According to RPBE, Zn3Ni12Hf (111) (Im-3m) has an E_ads(N) from RPBE of -0.35 eV.